First-principles data

Calculations on Ni4ReY (F-43m) with r²SCAN+rVV10 yield an average DOS within approximately ±0.2 eV of the Fermi level of 0.775 states/eV per atom, a spin polarization around the Fermi energy of -67.80 % and a largest atomic spin magnetic moment of 1.957 Bohr magnetons.

With DFT (PBEsol), we obtain for CdAgY (C2/m) (on the lattice of YAgAl) an average DOS within approximately ±0.2 eV of the Fermi level of 0.764 states/eV per atom.

With DFT (PBEsol), we obtain for tetragonal RhTi (+3% uniaxial strain along [001]) (remark: doubtful: the average over energy may be far from the value at the Fermi level itself, and can even change the other way) an average DOS within approximately ±0.2 eV of the Fermi level of 1.208 states/eV per atom.

With DFT-LDA, we obtain for HfPt3Si4 (Pm) an average DOS within approximately ±0.2 eV of the Fermi level of 0.345 states/eV per atom.

Calculations on Ir2Ni3Si5 (C2/m) with DFT (PBEsol) yield an average DOS within approximately ±0.2 eV of the Fermi level of 0.381 states/eV per atom.

Calculations on OsF6 (osmium hexafluoride) (P-31m) with r2SCAN meta-GGA yield an average DOS within approximately ±0.2 eV of the Fermi level of 0.870 states/eV per atom, a spin polarization around the Fermi energy of 100 % and a largest atomic spin magnetic moment of 1.511 Bohr magnetons.

With DFT-LDA, we obtain for L12 Pt3Zr an average DOS within approximately ±0.2 eV of the Fermi level of 0.168 states/eV per atom and an average band velocity magnitude at EF of 3.732 10⁵ m/s.

With DFT (PBEsol), we obtain for Cd3MgSe3Te (Pmm2) (-0.5% biaxial strain in the (001) plane) an average DOS within approximately ±0.2 eV of the Fermi level of 0.202 states/eV per atom, a strain energy of 0.491 meV atom⁻¹ and an average in-plane stress (tensile positive) of -0.570 GPa.

Calculations on Ni2Co3IrRu2 (Pmmm) (+1.5% biaxial strain in the (001) plane) with DFT (PBEsol) yield an average DOS within approximately ±0.2 eV of the Fermi level of 1.228 states/eV per atom, a spin polarization around the Fermi energy of -11.19 %, a largest atomic spin magnetic moment of 1.604 Bohr magnetons, a strain energy of 5.849 meV atom⁻¹ and an average in-plane stress (tensile positive) of 5.363 GPa.

Calculations on TaTiBa2O6 (Fm-3m) (at 4.5 GPa) with r2SCAN meta-GGA yield an average DOS within approximately ±0.2 eV of the Fermi level of 0.215 states/eV per atom.

With r2SCAN meta-GGA, we obtain for Nb7Ta3 (C2/m) (-0.5% biaxial strain in the (010) plane) an average DOS within approximately ±0.2 eV of the Fermi level of 1.377 states/eV per atom, a strain energy of 0.583 meV atom⁻¹ and an average in-plane stress (tensile positive) of -1.055 GPa.

Calculations on PbV2 (I4/mmm) with WC yield an average DOS within approximately ±0.2 eV of the Fermi level of 0.707 states/eV per atom and an average band velocity magnitude at EF of 2.883 10⁵ m/s.

With vdW-DF3-opt2, we obtain for SO2 (P42/mnm) an average DOS within approximately ±0.2 eV of the Fermi level of 0.102 states/eV per atom and an energy relative to the Aea2 phase of 973.8 meV atom⁻¹.

With N12, we obtain for Ti2AlC (R3m) (on the lattice of Ti2GaC) an average DOS within approximately ±0.2 eV of the Fermi level of 0.357 states/eV per atom and an average band velocity magnitude at EF of 3.983 10⁵ m/s.

With SCAN+rVV10, we obtain for Ru3Hf3GeSi2 (P-62m) an average DOS within approximately ±0.2 eV of the Fermi level of 0.413 states/eV per atom.

With OFR2, we obtain for InCr2Hf (P4/mmm) (remark: not the ground state; doubtful) an average DOS within approximately ±0.2 eV of the Fermi level of 0.645 states/eV per atom, an average band velocity magnitude at EF of 2.653 10⁵ m/s and a spin polarization around the Fermi energy of -51.78 %.

Calculations on SnCdSTe (P4/mmm) with r2SCAN meta-GGA yield an average DOS within approximately ±0.2 eV of the Fermi level of 0.156 states/eV per atom and an average band velocity magnitude at EF of 7.352 10⁵ m/s.

Calculations on Ni3Ti4 (P6/mmm) with DFT (PBEsol) yield an average DOS within approximately ±0.2 eV of the Fermi level of 0.990 states/eV per atom, a G_VRH of 84.93 GPa, a Young's modulus (Voigt–Reuss–Hill average) of 218.3 GPa, a single-crystal elastic constant C11 of 326.4 GPa, a single-crystal elastic constant C12 of 102.5 GPa and a single-crystal elastic constant C13 of 97.66 GPa.

Calculations on CuIrMoW (Pmm2) (at 10 GPa) with r2SCAN meta-GGA yield an average DOS within approximately ±0.2 eV of the Fermi level of 0.616 states/eV per atom and an average band velocity magnitude at EF of 4.419 10⁵ m/s.

With LDA (VWN), we obtain for Ti2CrIr2NiIn2 (P-4m2) an average DOS within approximately ±0.2 eV of the Fermi level of 0.604 states/eV per atom, a spin polarization around the Fermi energy of -32.73 % and a largest atomic spin magnetic moment of 1.491 Bohr magnetons.

With DFT (PBEsol), we obtain for Cu2MnTeO6 (R3) an average DOS within approximately ±0.2 eV of the Fermi level of 0.541 states/eV per atom, a spin polarization around the Fermi energy of 41.29 % and a largest atomic spin magnetic moment of 2.640 Bohr magnetons.

With r2SCAN meta-GGA, we obtain for Au6LaSi2 (P4/mmm) (+0.8% biaxial strain in the (001) plane) an average DOS within approximately ±0.2 eV of the Fermi level of 0.364 states/eV per atom, a strain energy of 0.282 meV atom⁻¹ and an average in-plane stress (tensile positive) of 0.368 GPa.

Calculations on CaV2In4 (I4/mmm) (on the lattice of CaTi2In4) with r2SCAN meta-GGA yield an average DOS within approximately ±0.2 eV of the Fermi level of 0.664 states/eV per atom, a spin polarization around the Fermi energy of 6.53 % and a largest atomic spin magnetic moment of 2.432 Bohr magnetons.

Calculations on Hf5Bi4 (I4/m) (+0.8% biaxial strain in the (001) plane) with r2SCAN meta-GGA yield an average DOS within approximately ±0.2 eV of the Fermi level of 0.891 states/eV per atom, a strain energy of 0.761 meV atom⁻¹ and an average in-plane stress (tensile positive) of 0.746 GPa.